Calculated properties

elemental silicon (space group C2/m, #12) ([100] axis strained uniaxially by +2.4%) was studied in Tersoff (force field), where its lowest optical phonon at the zone centre (negative if imaginary) equals 98.07 cm⁻¹.
GaAlPAs (space group Pmm2, #25) ([010] axis strained uniaxially by -0.8%) was studied in DFT-PBEsol, where its lowest optical phonon at the zone centre (negative if imaginary) equals 93.48 cm⁻¹.
V2CN (space group P4/mmm) was studied in GFN1-xTB (tight binding), where its lowest optical phonon at the zone centre (negative if imaginary) equals 158.4 cm⁻¹.
Within EAM (force field), Al$_{2}$Cu (space group P-3m1, #164) (+1% equibiaxial strain in (0001)) is found to have a lowest optical phonon at the zone centre (negative if imaginary) of 141.7 cm⁻¹.